formula, system, theory, remark, initial-state contribution to the Ga 1s binding energy shift from the average over Ga atoms in the defect-free film [eV], "Ga 1s binding energy shift in the initial-state approximation, relative to the same atom without the defect [eV]"
amorphous InGaZnO₄ with a low mass density of 4.75 g cm⁻³, "Ga atom (bonded to 4 O; 3.99 Å from the defect) at an O vacancy holding two H (charge +2; as one H on metal and a hydroxyl; the missing O was bonded to 1 Ga and 2 Zn; nearest metals Ga at 1.8 Å, Zn at 2.5 Å, Zn at 2.8 Å, In at 3.1 Å and Ga at 3.7 Å)", r2SCAN, "not checked against measurements; a learned potential made the glass; without the cell's charged background, about 0.2 eV higher per unit of positive charge; with the core hole its sign may differ", 0.08, 0.04